DFT results

We ran PBEsol on Ca2RhZnO6 (C2/m) (at 5 GPa) and found that its magnetic moment is 0.25 μB per atom.

We ran r2SCAN+D3(BJ) on 2H-SnS2 (P-3m1) and found that its calculated E_gap is 1.76 eV. As measured, SnS2 (P-3m1) has a band gap of 2.28 eV (single crystal, p-type, halogen-free vapor transport, 5% excess sulfur).

When monoclinic MoReS2Te2 (No. 8) is calculated with r2SCAN+D3(BJ), the a is 27.31 Å, the cell parameter along the b axis is 3.264 Å, the c-axis length is 5.910 Å, the ρ is 7.738 g/cm3, the nearest-neighbor distance averaged over all atoms is 2.491 Å and the β (conventional cell) is 101.5 °.

When orthorhombic V2Al (No. 63) is calculated with PET-MAD-S 1.6 (machine-learned potential), the formation energy is -0.19 eV atom⁻¹.